formula; space group; case; theory; remark; result
a-In–Ga–Zn–O with cation ratio In:Ga:Zn = 1:3:6; -; "Ga atom (bonded to 4 O; 3.95 Å from the defect) at interstitial H (charge -1; as a hydroxyl; nearest metals Zn at 2.4 Å, In at 2.6 Å, Ga at 2.6 Å, Ga at 2.6 Å and Zn at 2.7 Å)"; LAK on r2SCAN geometries; "such values missed their lab check; a learned potential made the glass; metals trap two of the electrons, and in HSE06 such forms are almost never as stable as charge +1"; quadrupole coupling C_Q of ⁷¹Ga 16.0 MHz
clean Si(001)-2×1, strained by +3.0% in its plane; -; neutral S atom on Si's site, 2.51 nm² cell; HSE06-D3(BJ)//r2SCAN+rVV10; "r2SCAN+rVV10 missed its lab check; a bare dimer is flat rather than buckled in some state; its electronic state is in doubt; on this stretched face a flat dimer may be lower; the dopant has lost some of that site's bonds; the reference's carrier lies at the surface, so it depends on that one's depth"; "segregation energy from the ninth atomic layer to the top atomic layer (negative if favourable) -2.90 eV; segregation energy from the ninth atomic layer to the third atomic layer (under a dimer row) (negative if favourable) -1.19 eV; segregation energy from the ninth atomic layer to the fourth atomic layer (between the dimer rows) (negative if favourable) -0.16 eV; segregation energy from the ninth atomic layer to the sixth atomic layer (negative if favourable) -0.13 eV"
Si-Si bond oxidation of Si(OH)3-Si(OH)3 (silicon cluster model) by H2O2 in aqueous solution; -; 3 more waters included explicitly, 1 mol dm⁻³ etchant, oxidation proceeds stepwise; ωB97M-V/SMD//B3LYP-D4; this method missed its lab check; "Gibbs energy barrier at 25 °C (largest rise from the reactants or any minimum reached first) 88.0 kJ/mol; log10 of the Eyring rate per bond in s⁻¹ (25 °C, 1 mol/L of etchant) -2.6; log10 of the second-order Eyring rate constant per bond in L mol⁻¹ s⁻¹ (25 °C, dilute limit) -2.6"
gaseous IrO(C2H4)(acac); -; acac: acetylacetonate; PW6B95-D3(BJ)//ωB97X-D3(BJ); "the singlet is spin-contaminated, so the true gap may be twice this; strong spin-orbit coupling is left out"; energy of the singlet relative to the triplet 30.8 kJ/mol
bare Rh(111); -; "F atom (bonded to 3 Rh of the surface; one of 2 alike) of the adsorbed product of the step WF5* → WF4* + F* (earlier: WF6 dissociates at its bond to F), coverage 1.01 per nm²"; r2SCAN+rVV10; the product may have lower forms; "shortest bond length F-Rh (to the surface) 2.20 Å; longest bond length F-Rh (to the surface) 2.24 Å; height above the adsorbate-free surface's top heavy atom 1.6 Å"
α-quartz silica; P3221, #154; C_{O}–K_{i}, spin-polarized, total moment 2 μB at charge state +1 and 1 μB at charge state 0, not the lowest-energy structure but a metastable one at charge state 0; r2SCAN; such energies were too low in their lab check; "vertical emission energy if radiative (electron capture at charge +1) 2.17 eV; vertical photoionization energy (electron release from charge 0) 4.58 eV; vertical emission energy if radiative (hole capture at charge 0) 2.03 eV; vertical photoionization energy (hole release from charge +1) 4.44 eV"
polar orthorhombic (Pca21) ZrO2 with Mg on 6.25% of the cation sites and Ta on 12.5% of the cation sites; -; zero stress, one Zr26Ta4Mg2O64 special quasirandom structure (SQS); r2SCAN; not checked against measurements; "lattice constant a 5.272 Å; lattice constant b 5.039 Å; lattice constant c 5.074 Å"
hexagonal molybdenum phosphide; P-6m2, #187; interstitial beryllium (Be_{i}) diffusion; r2SCAN; -; "Bader charge of Be (at the transition state) 1.51 e; magnetic moment of Be (at the transition state) 0 μB; relaxation volume (at the transition state) 8.8 Å³; shortest Be-Mo distance (at the transition state) 2.14 Å; shortest Be-P distance (at the transition state) 2.41 Å"
zinc-blende gallium phosphide; F-43m, #216; point defect Zr_{Ga}, spin-polarized, total moment 0 μB at charge state +1 and 1 μB at charge state 0; DD-r2SCAN; "from an extrapolated curve; such barriers missed their lab check, and real ones can be far lower"; classical capture barrier from the configuration-coordinate curves (electron capture at charge +1) 2.13 eV
the reaction Sc(acac)3(g) + SiH4(g) → ScSi(s) + 9/2 C2H2(g) + 6 CO(g) + 8 H2(g); -; acac: acetylacetonate; rev-vdW-DF2; this method missed its lab check, putting depositions too far uphill; "electronic reaction energy 24.76 eV; reaction free energy with each gas at 1 bar (200 °C) 11.24 eV; reaction free energy with each gas at 1 bar (300 °C) 8.87 eV; reaction free energy with each gas at 1 bar (400 °C) 6.50 eV"
reaction RhCl(CO)2* → RhCl(CO)* + CO* on Si-terminated MnP-type RhSi(011) (axes b < a < c) precovered with 7.6 CH3 per nm²; -; lateral cell area: 1.58 nm²; harmonic transition-state theory on optB88-vdW//rev-vdW-DF2; "the same calculation in rev-vdW-DF2 missed its lab check on clean surfaces' barriers; the surface itself rearranges; the layer rearranges into a higher form than its reference, and a lower one may exist; the search may have missed a lower arrangement of the layer; the barrier may be far too high, as the top wasn't joined to the reactant; no saddle, as the path falls straight to the products; may be too fast, as any rise to the separated fragments isn't counted"; "log10 of the forward rate constant in s⁻¹ (200 °C) 9.0; log10 of the forward rate constant in s⁻¹ (300 °C) 9.8; log10 of the forward rate constant in s⁻¹ (400 °C) 10.3"
cubic yttrium oxide; -; Hf_{Y}–N_{O}, charge -1, spin 1/2, on the Y site with 6 O at a mean 2.28 Å, about C1 symmetry, nucleus: Y with 6 O at 2.24 to 2.38 Å, 3.81 Å from the atom with the most spin; r2SCAN on HSE06 geometries; -; net spin on the atom (in its Voronoi cell) 0.125 electrons
hexagonal gallium nitride; P63mc, #186; Zn_Ga at a c-type screw threading dislocation, pure screw, b = [0001] along its own line, minimum-energy core found, single defect in a cell 10.4 Å long along the line; dielectric-dependent r2SCAN hybrid on r2SCAN geometries; the same calculation in r2SCAN missed its lab check in Si; binding energy to the dislocation (positive if they attract, Fermi level at mid-gap, charge +1 at the core and -1 in the bulk) 1.06 eV
hafnon (hafnium silicate); -; F_{O}–Va_{O}, charge -2, spin 1/2, about Cs symmetry, nucleus: O with 1 Si at 1.62 Å and 2 Hf at 2.11 to 2.25 Å, 3.91 Å from the atom with the most spin, mean of 2 alike; r2SCAN on HSE06 geometries; -; net spin on the atom (in its Voronoi cell) 0.023 electrons
coherently strained Al0.25Ga0.75N on GaN(0001); -; "N atom (bonded to 1 Al at 1.89 Å and 3 Ga at 1.95 to 1.96 Å; 3.2 Å from the defect's centre; 1.0 Å into the Al0.25Ga0.75N from the interface at the Ga face (0001) of GaN) at an N vacancy (charge 0; spin moment 1 μB; 1.6 Å into the GaN from the interface at the Ga face (0001) of GaN) in a stack"; r2SCAN ΔSCF on HSE06 geometries; "atoms' shifts narrowly missed their lab check; one small model of the interface; the alloy is an ordered stand-in; the mean of any spin-split line; includes this model's interface dipole"; core-level N 1s binding-energy shift (relative to the mean line inside the GaN without the defect) -0.19 eV
Ag/Ta(100) (single adatom); -; -; RPBE; the same calculation in r2SCAN+rVV10 missed its lab check on barriers; hopping diffusion barrier in the easiest direction 0.372 eV
Pt replacing one Si atom near the interface of the Si4O5N2/Si(001) stack after H addition; -; z = 3.4 Å into Si, with z = 0 at interface 1; HSE06; "one site in one model; not checked against measurements"; "transition level above valence band of Si (+1/0) 0.24 eV; transition level above valence band of Si (0/-1) 0.57 eV"
the reaction CH3OH* → CH2OH* + H* on Mo(110) precovered with 2.3 (EtCp) per nm²; -; 1.75 nm² cell; rev-vdW-DF2; this method missed its lab check on clean surfaces' barriers; "activation barrier from the adsorbed reactant 0.75 eV; reverse activation barrier from the separately adsorbed products 1.35 eV"
carbon on the oxygen site with added fluorine near the interface of a-SiO2 on a-InGaZnO4; -; 1.7 Å deep in a-InGaZnO4, measured from interface 1; HISS; "one site in one model; the passivant doesn't stay bonded at the defect; includes a wider rearrangement of the stack; not checked against measurements"; "binding energy (positive if bound) relative to a free F atom (charge 0 before and after) 4.09 eV; binding energy (positive if bound) relative to a free F atom (charge -1 before and after) 4.01 eV; binding energy (positive if bound) relative to a free F atom (Fermi level at the CBM of amorphous InGaZnO4) 4.01 eV"
diamond cubic Si; Fd-3m; Au on Si's site next to interstitial Fe, charge -1, spin 2, about Cs symmetry, nucleus: Si with 3 Si at 2.34 to 2.39 Å, 1 Au at 2.44 Å and 1 Fe at 2.63 Å, 2.63 Å from the atom with the most spin, mean of 2 alike; DD-PBE0 on HSE06 geometries; the ground state is unsure; net spin on the atom (in its Voronoi cell) 0.148 electrons
CHC(CH)N(ads) on CoSi2(110) with Co/Si termination; -; -; RPBE//rev-vdW-DF2; the same calculation in rev-vdW-DF2 missed its lab check; formation energy (against CH4(g), NH3(g) and H2(g)) 4.53 eV
the reaction Ti(CH3)2Cp2* → Ti(CH2)(CH3)Cp2* + H* on Si-terminated C54-TiSi2(111) precovered with 17.6 Ti per nm²; -; 1.82 nm² cell; r2SCAN+rVV10//rev-vdW-DF2; "the same calculation in rev-vdW-DF2 missed its lab check on clean surfaces' barriers; the program warned about an electronic state"; energy of the transition state relative to the gas-phase reactant -2.77 eV
amorphous GeSe; -; reaction Ge-Se + HCl → Ge-Cl + H-Se of one molecule with one Ge-Se bond, at one 2.4 Å bond picked as typical, with the attacked Ge bonded to 4 Se, and the leaving Se to 2 Ge at an angle of 98° to the bond, with the molecule beside it, before it reacts; r2SCAN+rVV10; a learned potential made the glass; "distance from the attacked Ge to the leaving Se 2.39 Å; distance from the attacked Ge to the molecule's Cl 3.99 Å; distance from the molecule's Cl to the transferred H 1.33 Å; distance from the leaving Se to the transferred H 2.94 Å"
a-In–Ga–Zn–O with cation ratio In:Ga:Zn = 2:1:3; -; "Ga atom (bonded to 4 O; 2.96 Å from the defect) at interstitial H (charge -1; as H on metal; nearest metals Zn at 1.6 Å, Zn at 1.7 Å, Zn at 2.8 Å, Zn at 2.8 Å and Ga at 3.0 Å)"; r2SCAN; "not checked against measurements; a learned potential made the glass; usually not the lowest form at this charge; without the cell's charged background, about 0.2 eV higher per unit of positive charge; with the core hole its sign may differ"; "initial-state Ga 1s binding-energy shift (relative to its element's mean in the defect-free film) -0.23 eV; initial-state Ga 1s binding-energy shift (relative to the same atom without the defect) -0.02 eV"
reaction RuCp2* → Ru(Cp)* + (Cp)* on Ru(10-15) precovered with 8.9 CO per nm²; -; lateral cell area: 1.69 nm²; rev-vdW-DF2; the saddle has no imaginary mode on a rigid slab; "Ru-C distance in the transition state (breaking bond) 3.10 Å; net Bader charge on the adsorbate in the transition state 0.39 e; zero-point correction to the forward barrier 0.05 eV"
gas-phase dissociative ionization e⁻ + PdCp(OH) → Pd(OH)⁺ + Cp + 2 e⁻; -; -; CCSD(T)//ωB97X-D3(BJ); "not checked against measurements; a ground state's spin is unsure"; thermochemical threshold energy at 0 K 11.44 eV
Si vacancy near the interface of nitrided SiO2 on Si(110); -; site with 4 bonded Si neighbours, 2.7 Å into Si from interface 1; r2SCAN; "one site in one model; one charge is only metastable; a nearby site is lower; a lower state of another sort isn't counted; the same calculation in HSE06 missed its lab check"; transition level above valence band of Si (-1/-2) 0.92 eV
A-lanthanum oxide; -; substitutional vanadium impurity at the lanthanum site, spin-polarized, total moment 2 μB at charge state 0 and 3 μB at charge state -1; HISS + one-dimensional multiphonon theory with HSE06 coupling; "one vibration describes it poorly; from an extrapolated curve; other routes probably dominate; such values missed their lab check badly, and real capture can be far faster"; direct multiphonon capture cross-section at 300 K (electron capture at charge 0) 1.8e-18 cm²
monoclinic HfO2; P21/c; Sn on Hf's site next to interstitial Cu, charge +1, atom: Cu with 4 O at 1.92 to 2.41 Å, 1 Sn at 2.54 Å and 3 Hf at 2.68 to 2.82 Å, part of the defect; r2SCAN; -; Bader charge of Cu (ground state) 0.65 e
the reaction Al(CH3CH(CH2)CH3)2* → Al(CH3CH(CH2)CH3)* + CH3CH(CH2)CH3* on Al-terminated NiAl(100); -; -; rev-vdW-DF2; this method puts whole depositions too far uphill; reaction energy (each species adsorbed separately) -0.84 eV
amorphous In-Zn oxide (In:Zn = 1:1); -; 90 O atoms, defect-free, quenched sample 7; r2SCAN with semicore states; "such values missed their lab check; a learned potential made the glass"; "mean size of the quadrupole coupling C_Q of ¹⁷O (over all) 2.87 MHz; mean size of the quadrupole coupling C_Q of ¹⁷O (over the 21 bonded to 3 metals) 4.54 MHz; mean size of the quadrupole coupling C_Q of ¹⁷O (over the 69 bonded to 4 metals) 2.37 MHz"
gaseous GeO(OH)2; -; name: dihydroxooxogermanium; binary-encounter-Bethe (BEB) theory on G0W0 levels//ωB97X-D3(BJ); not checked against measurements; electron energy at the peak of the ionization cross section 88 eV